First-principles data

He + Cl system (two neutral atoms in free space), CM-frame energies, classical scattering off the repulsive wall of the lowest electronic state found; scalar-relativistic PBE0 (remark: not checked against measurements); transport cross section at 100 eV: 1.12 Å²; transport cross section at 300 eV: 0.536 Å²; transport cross section at 1000 eV: 0.178 Å²; transport cross section at 3000 eV: 0.0514 Å²